Calculated properties

With PBEsol, we obtain for tetragonal intermetallic RhNiAl2 (P4/mmm, no. 123) (-1.2% biaxial strain in the (001) plane) a lowest q = 0 optical phonon frequency ν_opt (minus sign if imaginary) of 154.9 cm⁻¹. Calculations on Hf2GeSiTe2 (P-4m2) (+3% biaxial strain in the (001) plane, other dimensions held) with PET-MAD-S 1.6 (machine-learned potential) (remark: doubtful: it relaxed to a cell whose proportions differ from the given one's by over 8%) yield an energy difference ΔE with respect to the unstrained lattice of 24.31 meV atom⁻¹ and a half-trace of the in-plane stress tensor (compression negative) of 5.312 GPa.